Calculated properties

When the step in which adsorbed CH$_{3}$C(C)C(C)CH$_{2}$ and adsorbed O react to give adsorbed CH$_{3}$C(C)C(C)CH and adsorbed OH on Ru(10$\bar{1}$1) is calculated with optB88-vdW//rev-vdW-DF2 (remark: the same calculation in rev-vdW-DF2 missed its lab check), the activation barrier from the separately adsorbed reactants is 1.90 eV.
When the step in which adsorbed MoO$_{2}$Br$_{2}$ and adsorbed Si react to give adsorbed MoO$_{2}$Br and adsorbed SiBr on Mo(111) is calculated with r2SCAN+rVV10//rev-vdW-DF2 (remark: the same calculation in rev-vdW-DF2 missed its lab check; a reactant or product has no intact minimum), the activation barrier from the separately adsorbed reactants is 1.07 eV.
When the reaction Sc(Me-amd)Cp2* + H* → ScCp2* + HMe-amd* on Al/Sc-terminated Al3Sc(111) (HMe-amd: N,N'-dimethylacetamidine, Me-amd: N,N'-dimethylacetamidinate) is calculated with rev-vdW-DF2 (remark: this method missed its lab check; only an estimate, as no saddle converged), the activation barrier from the separately adsorbed reactants is 2.56 eV.
When the surface step CH3CNC* + O* → CH2CNC* + OH* on the (111) face of rhodium is calculated with RPBE//rev-vdW-DF2, the activation barrier from the separately adsorbed reactants is 1.30 eV.
We ran rev-vdW-DF2 on the reaction Al(C2H5)2* + RhF6* → Al(C2H5)2F* + RhF5* on Al/Rh-terminated RhAl(110) (remark: this method missed its lab check; only an estimate, as no saddle converged; the top lies below the separated reactants or products) and found that its activation barrier from the separately adsorbed reactants is -1.09 eV.
We ran r2SCAN+rVV10//rev-vdW-DF2 on the step in which adsorbed CH$_{3}$CH(CH$_{3}$)NC(CH$_{3}$)NC(CH$_{2}$)CH$_{3}$ and adsorbed O react to give adsorbed CH$_{3}$CH(CH$_{2}$)NC(CH$_{3}$)NC(CH$_{2}$)CH$_{3}$ and adsorbed OH on Cu(111) (remark: the same calculation in rev-vdW-DF2 missed its lab check) and found that its activation barrier from the separately adsorbed reactants is 1.06 eV.
When the step H$_{2}$O* + Cl* → HCl* + OH* on the Si-terminated (112) facet of the tetragonal phase of MoSi$_{2}$ is calculated with RPBE//rev-vdW-DF2 (remark: a lower minimum lies just before the saddle), the activation barrier from the separately adsorbed reactants is 0.40 eV.
We ran r2SCAN+rVV10//rev-vdW-DF2 on the step in which adsorbed CH$_{3}$NC and adsorbed O react to give adsorbed CH$_{2}$NC and adsorbed OH on W(110) (remark: the same calculation in rev-vdW-DF2 missed its lab check) and found that its activation barrier from the separately adsorbed reactants is 1.95 eV.
When the step Al(C$_{2}$H$_{5}$)* + H* ⟶ C$_{2}$H$_{6}$* + Al* on the mixed Al/Co-terminated CoAl(110) slab is calculated with rev-vdW-DF2 (remark: this method missed its lab check), the activation barrier from the separately adsorbed reactants is 1.88 eV.
When the reaction Ni(Me-amd)* + O* → Ni* + CH3NC(CH3)(O)NCH3* on Ni(111) (Me-amd: N,N'-dimethylacetamidinate) is calculated with RPBE//rev-vdW-DF2, the activation barrier from the separately adsorbed reactants is 2.30 eV.
When the conversion of adsorbed MoOCl$_{4}$ and adsorbed SiH$_{3}$ into adsorbed MoOCl$_{3}$ and adsorbed SiH$_{3}$Cl on Si-terminated Mo$_{3}$Si(110) is calculated with optB88-vdW//rev-vdW-DF2 (remark: the same calculation in rev-vdW-DF2 missed its lab check; further bonds break past the saddle), the activation barrier from the separately adsorbed reactants is 0.56 eV.
When the reaction Rh(CH2CHCH2)(CO)2* + H* → Rh(CO)2* + CH3CHCH2* on Si-terminated MnP-type RhSi(011) (axes b < a < c) is calculated with optB88-vdW//rev-vdW-DF2 (remark: the same calculation in rev-vdW-DF2 missed its lab check; only an estimate, as no saddle converged), the activation barrier from the separately adsorbed reactants is 0.32 eV.
When the conversion of adsorbed TaF$_{5}$ and adsorbed SiH$_{3}$ into adsorbed TaF$_{4}$ and adsorbed SiH$_{3}$F on Si-terminated TaSi$_{2}$(10$\bar{1}$2) is calculated with r2SCAN+rVV10//rev-vdW-DF2 (remark: the same calculation in rev-vdW-DF2 missed its lab check; the saddle is only one stage's, and another may be higher; DFT didn't follow the whole path), the activation barrier from the separately adsorbed reactants is 0.66 eV.
When the surface step AlH(CH3)2* + TiI4* → AlH(CH3)2I* + TiI3* on the aluminum-terminated (110) face of Al3Ti is calculated with optB88-vdW//rev-vdW-DF2 (remark: the same calculation in rev-vdW-DF2 missed its lab check), the activation barrier from the separately adsorbed reactants is 0.08 eV.
We ran optB88-vdW//rev-vdW-DF2 on the reaction ZrCl4* + H* → ZrCl3* + HCl* on Si-terminated ZrSi2(021) (axes c < a < b) (remark: the same calculation in rev-vdW-DF2 missed its lab check; the saddle is mainly another motion than the bond's breaking) and found that its activation barrier from the separately adsorbed reactants is 1.51 eV.
When the reaction H2O* + I* → HI* + OH* on Ru/Si-terminated CsCl-type RuSi(110) is calculated with rev-vdW-DF2 (remark: this method missed its lab check), the activation barrier from the separately adsorbed reactants is 1.10 eV.
We ran RPBE//rev-vdW-DF2 on the reaction Ir(chd)* + O* → Ir(cyclo[CH2CHCHCHCHCH])* + OH* on Ir(211) (chd: 1,3-cyclohexadiene) and found that its activation barrier from the separately adsorbed reactants is 1.24 eV.
We ran RPBE//rev-vdW-DF2 on the reaction TiCl4* + SiH3* → TiCl3* + SiH3Cl* on Si-terminated C54-TiSi2(111) (remark: further bonds break past the saddle) and found that its activation barrier from the separately adsorbed reactants is 0.30 eV.
We ran r2SCAN+rVV10//rev-vdW-DF2 on conversion of surface-bound cyclo[C(CHCH$_{2}$)CHCHCHCH] to cyclo[C(CHCH)CHCHCHCH] by O adatoms, with OH* as co-product, on Co(0001) (remark: the same calculation in rev-vdW-DF2 missed its lab check) and found that its activation barrier from the separately adsorbed reactants is 0.85 eV.
We ran RPBE//rev-vdW-DF2 on the reaction AlCl2* + CuI* → AlCl2I* + Cu* on Al-terminated θ-CuAl2(001) (remark: the saddle is only one stage's, and another may be higher; DFT didn't follow the whole path) and found that its activation barrier from the separately adsorbed reactants is 0.67 eV.
When the surface reaction Co(CH$_{2}$CHCH$_{2}$)* + H* → Co* + CH$_{3}$CHCH$_{2}$* on the Si-terminated CoSi$_{2}$(111) surface is calculated with rev-vdW-DF2 (remark: this method missed its lab check; the saddle is only one stage's, and another may be higher; DFT didn't follow the whole path), the activation barrier from the separately adsorbed reactants is 1.26 eV.
When the surface reaction NbCl$_{2}$* + H* → NbCl* + HCl* on the Si-terminated NbSi$_{2}$(10$\bar{1}$2) surface is calculated with rev-vdW-DF2 (remark: this method missed its lab check; the surface itself rearranges), the activation barrier from the separately adsorbed reactants is 1.65 eV.
When ligand transfer from Al(CH$_{3}$CH(CH$_{2}$)CH$_{3}$)3I* to TaI$_{4}$* giving Al(CH$_{3}$CH(CH$_{2}$)CH$_{3}$)2I* and Ta(CH$_{3}$CH(CH$_{2}$)CH$_{3}$)I4* on Al-terminated Al$_{3}$Ta(110) is calculated with optB88-vdW//rev-vdW-DF2 (remark: the same calculation in rev-vdW-DF2 missed its lab check; a lower path, on which other bonds change too, may exist; further bonds break past the saddle), the activation barrier from the separately adsorbed reactants is 2.28 eV.
When the reaction TiHF3* + H* → TiF3* + H2* on Al-terminated γ-TiAl(110) is calculated with optB88-vdW//rev-vdW-DF2 (remark: the same calculation in rev-vdW-DF2 missed its lab check; the saddle is only one stage's, and another may be higher; DFT didn't follow the whole path), the activation barrier from the separately adsorbed reactants is 1.37 eV.
We ran RPBE//rev-vdW-DF2 on the step in which adsorbed C$_{2}$H$_{5}$ and adsorbed O react to give adsorbed C$_{2}$H$_{4}$ and adsorbed OH on Pt(111) and found that its activation barrier from the separately adsorbed reactants is 1.38 eV.